DFT results

[HISS] CuS2C2O6F6 [P-1], sheet, 2 layers: ionization energy = 9.40 eV